Simulation summary

Formula; Space group; Case; Theory; Remark; Result
a single Ir adatom at an A step (with a square microfacet), with Mg in every second site of its edge, of Ir(111); -; -; transition-state theory on r2SCAN+rVV10; "this method missed its lab check on barriers; the adatom is metastable, as it's lower once it enters or rearranges the surface; the added element's arrangement is assumed"; "terrace hopping rate per path at 25 °C 31000 s⁻¹; terrace hopping rate per path at 100 °C 1.2e+06 s⁻¹; terrace hopping rate per path at 250 °C 7.9e+07 s⁻¹; terrace hopping rate per path at 400 °C 8.1e+08 s⁻¹"
BN surface species on a RuAl(100) slab with aluminum termination; -; -; rev-vdW-DF2; -; "minimum bond length from adsorbed-species boron to surface aluminum 2.10 angstrom; minimum bond length from adsorbed-species boron to surface ruthenium 2.46 angstrom; minimum bond length from adsorbed-species nitrogen to surface aluminum 1.93 angstrom; intra-adsorbate B–N bond length 1.35 angstrom"
monoclinic HfO2; P21/c; Ag on Hf's site, net spin 1 μB at charge 0 and 0 μB at charge -1; HISS; "one charge is never the lowest (negative U); such barriers missed their lab check, and real ones can be far lower"; Marcus-theory energy barrier to electron capture, initial charge 0 1.96 eV
the reaction Cu(hfac)2* → Cu(CF3C(O)CC(CF3)O)(hfac)* + H* on Al-terminated θ-CuAl2(001) precovered with 0.5 hfac per nm²; -; 1.83 nm² cell, hfac: hexafluoroacetylacetonate; harmonic transition-state theory on RPBE//rev-vdW-DF2; "the surface itself rearranges; may be too fast, as any rise to the separated fragments isn't counted"; log10 of the reactive sticking probability at 300 °C, assuming no blocking by the layer -3.9
V_O near the a-HfO2/a-InGaZnO4 interface; -; distance to interface 2 = 6.5 Å, in a-InGaZnO4, nearest neighbors 1 × Ga, 1 × In, 1 × Zn; TASK; "one site in one model; a nearby site is lower; a lower state of another sort isn't counted; a lower structure may be missing; the same calculation in HSE06 missed its lab check"; Fermi level above the amorphous InGaZnO4 VBM at which charge states +2 and 0 have equal formation energy 1.14 eV
wurtzite AlN; P63mc; P on Al's site, with the pure elements as reservoirs; DFT-HSE06; not checked against measurements; "midgap formation energy 3.36 eV; thermodynamically stable charge state at E_F = E_VBM + E_g/2 2 e; formation energy at the VBM for charge state +2 -2.23 eV; formation energy at the VBM for charge state 0 5.77 eV; formation energy at the VBM for charge state -2 15.19 eV; formation energy at the VBM for charge state -4 26.25 eV"
elementary step Ta(NH)Br2* → TaNBr2* + H* on the N-terminated (10-11) surface of ε-phase TaN; -; -; optB88-vdW//rev-vdW-DF2; this method puts whole depositions too far uphill; reaction energy E_rxn, non-interacting separate adsorbates -0.72 eV
vapor-phase conversion of BCl3 and Zn(C2H5)2 into BCl2CH2CH3 and Zn(C2H5)Cl by exchange of ligands; -; -; transition-state theory with Eckart tunneling on PBE0-D3(BJ)//ωB97X-D3(BJ); not checked against measurements; "log₁₀ of the rate coefficient in cm³ molecule⁻¹ s⁻¹ at 100 °C in the high-pressure limit -17.0; log₁₀ of the rate coefficient in cm³ molecule⁻¹ s⁻¹ at 200 °C in the high-pressure limit -16.6; log₁₀ of the rate coefficient in cm³ molecule⁻¹ s⁻¹ at 300 °C in the high-pressure limit -16.2; log₁₀ of the rate coefficient in cm³ molecule⁻¹ s⁻¹ at 400 °C in the high-pressure limit -16.0"
diamond cubic elemental silicon; -; Al–Sb complex (Al(Si)–Sb(Si)), charge 0, atom: Al with 3 Si at 2.40 Å and 1 Sb at 2.61 Å, part of the defect; HSE06 ΔSCF on r2SCAN geometries; "such values missed their lab check, which had only other elements; one k-point can split like atoms by about 0.3 eV"; Al 2p XPS chemical shift vs. Al on the Si site (q = -1) 0.66 eV
the reaction TaCp(CO)2* → TaCp(CO)* + CO* on Al-terminated Al3Ta(110); -; -; harmonic transition-state theory on optB88-vdW//rev-vdW-DF2; the same calculation in rev-vdW-DF2 missed its lab check on barriers; "log10 of the forward rate constant in s⁻¹ at 200 °C 6.7; log10 of the forward rate constant in s⁻¹ at 300 °C 7.8; log10 of the forward rate constant in s⁻¹ at 400 °C 8.5; log10 of the reverse rate constant in s⁻¹ at 300 °C, per site at unit coverages 9.3"
Au_2 on clean tetragonal W2N(001) (β-Mo2N structure); -; lowest total energy among the structures sampled, no cluster-surface reaction; RPBE; "the same calculation in r2SCAN+rVV10 missed its lab check; the surface is metastable, as it has a lower form"; "per-atom dissociation energy of the supported cluster into isolated adatoms -0.52 eV; energy cost of splitting off one atom as an isolated adatom -1.04 eV; E_form per atom (vs. bulk metal) -0.13 eV; cluster binding energy per atom with respect to atoms in vacuum (> 0 if bound) 2.59 eV"
Ti_Ru in a-Ru80P20; -; mean of the per-site values; DFT-r2SCAN; a learned potential made the glass; "net Bader charge of Ti 1.46 e; Ti Bader volume 9.1 Å^3; on-site magnetic moment of Ti 0.0 μB; nearest-neighbour distance from Ti 2.50 angstrom"